First-principles data

1. α-cristobalite SiO2(101) with 4.9 single silanols per nm², reaction O-GeH3* + NH3 → O-GeH2(NH2)* + H2 (co-reactant's ligand exchange; following O-H* + Ge2H6 → O-GeH3* + GeH4; the grafted Ge is bonded to one O of the surface; GeH3 = germyl), 1.63 nm² cell: r²SCAN+rVV10 ZPE contribution to E_a (from the adsorbed state) -0.03 eV, ZPE(TS) − ZPE(separated reactants) 0.05 eV, zero-point energy correction to the adsorption energy before reaction 0.08 eV, zero-point contribution to the reaction energy, with reactants and products each at infinite separation -0.12 eV